First-principles data

| Formula | Symmetry | Theory | Remark | net spin moment [μB/atom] |
|---|---|---|---|---|
| rhombohedral AlMo(BO3)2 | R-3 | r2SCAN+U | - | 0.00 |
| Sr4Bi3PaO12 | P-1 | HSE | - | 0.00 |
| rhombohedral TlBiO3 | R3c | HSE | - | 0.00 |
| trigonal Tl2SrSb4Si4O20 | P-31m | rev-vdW-DF2 | - | 0.00 |
| tetragonal CrGe2 | I4/mmm | r²SCAN | - | 0.00 |
| tetragonal RbAlGeSiO6 | I41/a | r²SCAN | - | 0.00 |
| monoclinic LiAg3Si2O6 | C2/m | r2SCAN+rVV10 | - | 0.00 |
| orthorhombic KZnGa2P3 | Ama2 | r²SCAN | - | 0.00 |
| monoclinic Cd4SbPBr2 | Pc | r2SCAN+rVV10 | - | 0.00 |
| rhombohedral Ba2PbSbO6 | R-3 | r²SCAN | - | 0.00 |
| B20 CoSi | - | r²SCAN | - | 0.00 |
| monoclinic Cu2Sb2Se3 | P21/m | r2SCAN+rVV10 | - | 0.00 |
| LiCl | P63mc | r²SCAN | - | 0.00 |
| tetragonal TiNbC2 | I41/amd | r²SCAN | - | 0.00 |
| ε-Ag3Sn | - | r²SCAN | - | 0.00 |
| monoclinic Er2O2(SO4) | C2/c | r²SCAN | 4f moments left out | 0.00 |